First-principles data

BaAg<sub>2</sub>Pd (Cmcm) (-1.6% equibiaxial strain in (100)) was studied in SG4, where its electronic density of states near the Fermi level (within about 0.2 eV) equals 0.382 states/eV per atom, its strain energy per atom equals 2.186 meV per atom and its average in-plane stress (σ<sub>xx</sub> + σ<sub>yy</sub>)/2 (tensile > 0) equals -0.757 GPa.
Within r2SCAN+rVV10, Pt<sub>2</sub>MoS<sub>4</sub>Se<sub>2</sub> (P-6m2) is found to have an electronic density of states near the Fermi level (within about 0.2 eV) of 0.414 states/eV per atom.
Within WC, FeCoPtNi5 (Pmm2) is found to have an electronic density of states near the Fermi level (within about 0.2 eV) of 1.091 states/eV per atom, a spin polarization near the Fermi level of -64.57 % and a largest on-site spin moment of 2.743 μ_B.
Within DFT (PBEsol), NbV4Co5 (P4/mmm) is found to have an electronic density of states near the Fermi level (within about 0.2 eV) of 1.154 states/eV per atom.